Computed values

Q: What does r2SCAN with a full core hole give for an O atom (neighbours Zn at 1.88 Å (which has 4 O), Zn at 2.04 Å (4 O), In at 2.12 Å (6 O), Zn at 2.14 Å (5 O)) in amorphous indium gallium zinc oxide with an atomic ratio of In:Ga:Zn = 1:1:2 (pristine structure from quench run 6, 1 eV line broadening, absolute energy scale set by the measured peak of ZnO) (remark: such values missed their lab check; a learned potential made the glass)?
A: The O K-edge absorption onset at a cross section of 0.25 Mb is 531.95 eV, the O K-edge absorption centroid position in the 528–548 eV window is 538.39 eV, the location of the 1st of 3 maxima in the O K-edge absorption cross-section is 534.2 eV, the O K-edge photoabsorption peak location (no. 2 of 3) is 538.0 eV and the photon energy at the 3rd of 3 O K-edge absorption maxima is 545.0 eV.

Task: estimate the r2SCAN result for a substrate-free layer, 1.95 nm thick, parallel to the (100) plane of TiSi (Pnma) (atomic layers: 24, termination: Ti on Si (both faces), unrelaxed first interlayer spacing: 0.86 Å, temperature: 300 K, current direction: [001]) (remark: not checked against measurements; very sensitive to the Fermi level).
Answer: ballistic conductance per unit width G/W 4.82 G₀/nm, area-specific ballistic conductance G_bal/A 0.191 ×10¹⁵ S/m², per-area ballistic conductance ratio (G/A)/(G/A)_bulk 0.824 and CRTA conductivity divided by the bulk value at identical τ 0.513

Q: What does rev-vdW-DF2 give for CH2CHCH2-precovered Mo(321) (2.7 CH2CHCH2 per nm²) with adsorbed OH (A = 1.11 nm²) (remark: this method missed its lab check on clean surfaces)?
A: The formation energy (reference species: H2O(g), H2(g)) is -1.58 eV and the shift in adsorption energy vs. the clean surface (positive if weaker) is 0.23 eV.

Q: What does r2SCAN with HSE06 band edges give for Au at an interstitial site (Au_i) in Pb2ZrTiO6 (R3m) (remark: a lower state may be missing; a further charge may be stable)?
A: The most positive thermodynamically stable charge state is 5 e and the lowest stable charge state q is -1 e.

Task: estimate the r2SCAN result for Cl interstitial in amorphous In-Zn-O (In:Zn = 1:1) (averaged across sites) (remark: a learned potential made the glass; not checked against measurements; a lower hop is often missed; one hop doesn't show how mobile it is).
Answer: minimum Cl jump barrier, charge state -1 1.41 eV

Q: What does PBEsol ΔSCF on r2SCAN+rVV10 geometries give for a C atom (in CH3; bonded to 3 H, and to Ti of the surface) of the adsorbed product of the step GaMe3 → GaMe2* + Me* on clean (100) surface of TiN (surface coverage 0.86 nm⁻²) (remark: its lab check passed, but had no case like this; the program warned about the relaxation's electronic state; the product may have lower forms)?
A: The C 1s binding energy (referenced to the Fermi level, calibrated to one measured line) is 283.07 eV.

Q: What does r2SCAN+rVV10 give for the reaction Ge-H* + InMe3 → Ge-InMe2* + CH4 (ligand exchange on a hydrogen-ended surface) on Ge(111):H with one H bonded to each outermost Ge (surface supercell of 1.25 nm²) (remark: not checked against measurements)?
A: The adsorption energy before reaction (negative if bound) is -0.43 eV, the energy change on going from the separated reactants to the separated products is -1.44 eV, the E_rxn with the gaseous product still adsorbed, relative to the separated reactants is -1.64 eV and the desorption energy of the gaseous product is 0.20 eV.

Q: What does r2SCAN ΔSCF give for a Ga atom (with a share of the trapped electrons; neighbours O at 1.85, 1.85 and 2.00 Å; nearest metal Ga at 2.43 Å; 1.7 Å from the defect) at an O vacancy (charge 0; the missing O was bonded to 1 In and 2 Ga; nearest metals Ga at 1.1 Å, Ga at 1.7 Å, In at 2.6 Å, In at 3.0 Å and Zn at 3.3 Å) in amorphous In-Ga-Zn oxide (In:Ga:Zn = 2:1:1) (remark: not checked against measurements; a learned potential made the glass)?
A: The gallium 2p core-level binding energy minus its mean value in the film without defects is -0.54 eV.